At the r²SCAN+rVV10 level, the clean W(110) surface after uptake of 28.3 O atoms/nm² (0.85 nm² surface cell) (remark: a rebuilt layer, which a real surface needn't reach) shows a number of broken back bonds in the cell of 20.
According to r²SCAN+rVV10, initially bare rutile-phase TiO2(110) with O replaced by Cl (2 Cl per O) at an areal density of 7.8 O nm⁻² (1.15 nm² surface cell) (remark: a rebuilt layer, which a real surface needn't reach; sensitive to the slab's thickness) has a number of broken back bonds in the cell of 5.
According to r²SCAN+rVV10, the clean Ni(111) surface after uptake of 4.8 Cl atoms/nm² (0.62 nm² surface cell) (remark: its electronic state is in doubt) has a number of broken back bonds in the cell of 0.0.
According to r²SCAN+rVV10, Si(110), with one H on each top Si atom, after adsorbing 0.8 HF per nm² (1.25 nm² cell) (remark: a rebuilt layer, which a real surface needn't reach) has a number of broken back bonds in the cell of 1.
At the r²SCAN+rVV10 level, amorphous HfO2 with an initial OH coverage of 6.7 nm⁻², after substitution of 6.7 OH/nm² by Cl (1.20 nm² surface cell) (remark: a rebuilt layer, which a real surface needn't reach; one patch of a glass that a learned potential made) shows a number of broken back bonds in the cell of 2.
According to r²SCAN+rVV10, α-cristobalite SiO2(101) with 4.9 single silanols per nm², after replacing 0.6 OH per nm² by Cl (1.63 nm² cell) has a number of broken back bonds in the cell of 0.0.
At the r²SCAN+rVV10 level, initially bare Ru(0001), after adsorbing 15.9 O per nm² (0.76 nm² cell) shows a number of broken back bonds in the cell of 0.0.
According to r²SCAN+rVV10, the originally bare (0001) face of alpha-Al2O3 after uptake of 7.3 HBr molecules per square nanometer (1.37 nm² surface cell) (remark: a rebuilt layer, which a real surface needn't reach) has a number of broken back bonds in the cell of 3.
According to r²SCAN+rVV10, a rearranged form of amorphous Si3N4 with NH2 and NH, after replacing 1.7 NH2 per nm² by Br (1.16 nm² cell) (remark: one patch of a glass that a learned potential made) has a number of broken back bonds in the cell of 0.0.
At the r²SCAN+rVV10 level, the hydroxylated (0001) face of hexagonal-phase La2O3 in a rearranged configuration with OH, after exchanging 10.0 OH per square nanometer for bromine (1.20 nm² surface cell) (remark: a rebuilt layer, which a real surface needn't reach) shows a number of broken back bonds in the cell of 9.
At the r²SCAN+rVV10 level, the clean Pt(111) surface after uptake of 15.0 O atoms/nm² (0.80 nm² surface cell) (remark: a rebuilt layer, which a real surface needn't reach; r2SCAN+rVV10's magnetism here may be an artefact) shows a number of broken back bonds in the cell of 22.
According to r²SCAN+rVV10, a reconstructed, F-bearing fluorinated monoclinic ZrO2(-111) surface with 0.8 HF adsorbed per nm² (1.33 nm² surface cell) (remark: a rebuilt layer, which a real surface needn't reach) has a number of broken back bonds in the cell of 2.
At the r²SCAN+rVV10 level, a hydroxylated β-Ga2O3(010) slab with initial terminal and bridging OH densities of 5.8 and 5.8 nm⁻², respectively, and Cl in place of 8.7 OH per nm² (1.37 nm² surface cell) (remark: a rebuilt layer, which a real surface needn't reach) shows a number of broken back bonds in the cell of 3.
According to r²SCAN+rVV10, NiAl(110) + 4.3 N/nm² (adsorbed on the bare surface) (0.92 nm² surface cell) (remark: a rebuilt layer, which a real surface needn't reach) has a number of broken back bonds in the cell of 12.
At the r²SCAN+rVV10 level, initially bare C-type (bixbyite) In2O3(111) after 2-for-1 substitution of F for O at 5.1 O sites per square nanometer (1.78 nm² surface cell) (remark: a rebuilt layer, which a real surface needn't reach) shows a number of broken back bonds in the cell of 2.
At the r²SCAN+rVV10 level, fluorinated wurtzite ZnO(0001) (5.6 bridging F/nm²) after adsorption of 5.5 HF/nm² (1.08 nm² surface cell) (remark: a rebuilt layer, which a real surface needn't reach; the polar slab has an unscreened field) shows a number of broken back bonds in the cell of 18.
At the r²SCAN+rVV10 level, initially bare RuAl(110), after adsorbing 23.9 H per nm² (1.00 nm² cell) (remark: r2SCAN+rVV10's magnetism here may be an artefact) shows a number of broken back bonds in the cell of 0.0.
According to r²SCAN+rVV10, hydroxylated rutile SnO2(110), with 4.7 terminal OH and 4.7 bridging OH per nm², after replacing 4.7 OH per nm² by F (1.29 nm² surface cell) (remark: sensitive to the slab's thickness) has a number of broken back bonds in the cell of 0.0.
According to r²SCAN+rVV10, the clean Pd(110) surface after uptake of 4.7 Cl atoms/nm² (0.86 nm² surface cell) (remark: its electronic state is in doubt; r2SCAN+rVV10's magnetism here may be an artefact) has a number of broken back bonds in the cell of 0.0.
At the r²SCAN+rVV10 level, the clean Al(100) surface after uptake of 9.4 O atoms/nm² (1.27 nm² surface cell) (remark: a rebuilt layer, which a real surface needn't reach) shows a number of broken back bonds in the cell of 34.
According to r²SCAN+rVV10, F-covered Ge(100) at 12.5 F atoms/nm², starting from the clean p(2×2) buckled-dimer surface (1.28 nm² surface cell) (remark: a rebuilt layer, which a real surface needn't reach) has a number of broken back bonds in the cell of 4.
According to r²SCAN+rVV10, the clean Cu(100) surface after uptake of 11.8 Cl atoms/nm² (1.01 nm² surface cell) (remark: a rebuilt layer, which a real surface needn't reach) has a number of broken back bonds in the cell of 20.
According to r²SCAN+rVV10, AlN(10-10), with one OH on each top Al and one H on each top N, after adsorbing 1.1 HCl per nm² (0.93 nm² surface cell) (remark: the starting surface has a lower form) has a number of broken back bonds in the cell of 0.0.
According to r²SCAN+rVV10, GaN(10-10) (initially clean) + 6.1 HCl(ads) per nm² (0.99 nm² surface cell) has a number of broken back bonds in the cell of 0.0.